First-principles data

formula; space group; case; functional; remark; result
HfS3; P21/m; Ir_{Hf} defect, with 12.5% iridium; mBEEF; -; "total spin moment ms of the cell 0.999 μB; highest spin magnetic moment among all atomic sites 0.330 μB"
Zn2Mo3O8; P63mc; V substituting for Zn (4-fold site), 1 in 4; DFT-r2SCAN; doubtful: a label or description may not fit the structure that was computed; total spin moment ms of the cell 2.953 μB